Calculated properties

compound  system  functional  remark  ⁷¹Ga quadrupole coupling constant (C_Q) [MHz]  electric field gradient asymmetry parameter
a-InGaO (In:Ga = 1:2)  Ga atom (bonded to 4 O; 2.61 Å from the defect) at interstitial H (charge -1; as a hydroxyl; nearest metals Ga at 2.4 Å, Ga at 2.6 Å, In at 2.7 Å, Ga at 2.9 Å and In at 2.9 Å)  r2SCAN meta-GGA  such values missed their lab check; a learned potential made the glass; metals trap two of the electrons, and in HSE06 such forms are almost never as stable as charge +1; includes a lasting rearrangement of the glass  20.6  0.46
amorphous Ga-Zn oxide (Ga:Zn = 1:1)  Ga atom (neighbours O at 1.82, 1.87, 1.88, 2.08 and 2.28 Å; nearest metal Zn at 2.90 Å; 2.42 Å from the defect) at interstitial H (charge +1; as a hydroxyl; nearest metals Zn at 2.4 Å, Ga at 2.4 Å, Zn at 2.4 Å, Ga at 2.6 Å and Zn at 3.0 Å)  r2SCAN meta-GGA  such values missed their lab check; a learned potential made the glass  25.7  0.29